Simulation summary

Q: What does optB86b-vdW give for ordered WSe<sub>1.5</sub>S<sub>0.5</sub> (P-6m2, #187)?
A: The density is 8.84 g/cc and the energy above the lowest-energy combination of other phases is 10 meV atom⁻¹.